DFT results

Y$_{4}$AgZnAl$_{2}$ (R$\bar{3}$m, rhombohedral) | DFT (r2SCAN) | Y–Zn nearest-neighbor distance 3.10 Å | Y–Al nearest-neighbor distance 3.11 Å | Y–Ag nearest-neighbor distance 3.14 Å
Ba$_{2}$YRuO$_{6}$ (barium yttrium ruthenate) (Fm$\bar{3}$m, cubic) | DFT (r2SCAN) | Ru–O nearest-neighbor distance 1.96 Å | Y–O nearest-neighbor distance 2.22 Å | Ba–O nearest-neighbor distance 2.95 Å
Mg$_{5}$PdAu$_{2}$ (Pbam, orthorhombic) | DFT (r2SCAN) | Mg–Pd nearest-neighbor distance 2.68 Å | Mg–Au nearest-neighbor distance 2.81 Å
Ca$_{3}$Pd$_{3}$Ge (Cmcm, orthorhombic) | DFT (r2SCAN) | Pd–Ge nearest-neighbor distance 2.53 Å | Pd–Pd nearest-neighbor distance 2.72 Å | Ca–Pd nearest-neighbor distance 3.03 Å
SrNi$_{2}$Sn$_{2}$ (C2/m, monoclinic) | DFT (r2SCAN) | Ni–Sn nearest-neighbor distance 2.51 Å | Sr–Ni nearest-neighbor distance 3.23 Å
Ra$_{2}$UAmO$_{6}$ (C2/m, monoclinic) | r2SCAN+U | U–O nearest-neighbor distance 2.15 Å | Am–O nearest-neighbor distance 2.32 Å | Ra–O nearest-neighbor distance 2.82 Å
TiTaNb3 (C2/m) | DFT (r2SCAN) | Nb–Nb nearest-neighbor distance 2.78 Å | Ta–Nb nearest-neighbor distance 2.83 Å | Ti–Nb nearest-neighbor distance 2.86 Å
D022 TaNi3 (I4/mmm) | DFT (r2SCAN) | Ni–Ni nearest-neighbor distance 2.54 Å | Ta–Ni nearest-neighbor distance 2.54 Å
NaBaScF6 (P-31c) | DFT (r2SCAN) | Sc–F nearest-neighbor distance 2.02 Å | Na–F nearest-neighbor distance 2.27 Å | Ba–F nearest-neighbor distance 2.62 Å
NaLiPuCl6 (P-31c) | r2SCAN+U | Li–Cl nearest-neighbor distance 2.58 Å | Pu–Cl nearest-neighbor distance 2.61 Å | Na–Cl nearest-neighbor distance 2.84 Å
Mg$_{4}$Ag$_{2}$Zn$_{3}$ (P$\bar{3}$m1, trigonal) | DFT (r2SCAN) | Zn–Zn nearest-neighbor distance 2.68 Å | Ag–Zn nearest-neighbor distance 2.69 Å | Mg–Ag nearest-neighbor distance 2.79 Å | Mg–Zn nearest-neighbor distance 2.81 Å
HgGaBr (P3m1, trigonal) | r2SCAN+rVV10 | Hg–Ga nearest-neighbor distance 2.90 Å | Ga–Br nearest-neighbor distance 2.92 Å